{"formula": "In₂NP", "sg": "P3m1, No. 156", "case": "(112̄0) surface plane, 7.8 Å slab", "xc": "HSE03", "VBM depth below vacuum [eV]": 5.54}
{"formula": "MgAl2H8", "sg": "P-3m1", "case": "sheet, 3 layers", "xc": "HSEsol", "VBM depth below vacuum [eV]": 8.54}
{"formula": "ordered Ge₀.₅Si₀.₅O₂", "sg": "P2₁, No. 4", "case": "(1 0 0) surface plane, 4.3 Å slab", "xc": "MS2", "VBM depth below vacuum [eV]": 8.54}
{"formula": "ordered BiSbSe₀.₅S₀.₅Te₂", "case": "2D sheet", "xc": "r²SCAN", "VBM depth below vacuum [eV]": 5.31}